Calculated properties

amorphous InGaZnO4 (cooled at 270 K/ps), Ga atom (bonded to 4 O; 3.54 Å from the defect) at an O vacancy (charge +2; the missing O was bonded to 3 In and 1 Ga; nearest metals In at 2.2 Å, In at 2.3 Å, Ga at 2.3 Å, In at 2.7 Å and In at 3.4 Å); DFT (r2SCAN) (remark: not checked against measurements; a learned potential made the glass; the structure isn't a minimum in HSE06; without the cell's charged background, about 0.2 eV higher per unit of positive charge; with the core hole its sign may differ); initial-state ΔBE(Ga 1s) vs. the Ga mean in the defect-free film: 0.20 eV; Ga 1s binding energy shift in the initial-state approximation, relative to the same atom without the defect: 0.07 eV